DFT results

According to r2SCAN+D3(BJ), C5H5BO4 (P21/c) (+2.4% equibiaxial strain in (001)) has a largest B–ligand distance in the first coordination shell of 1.363 Å.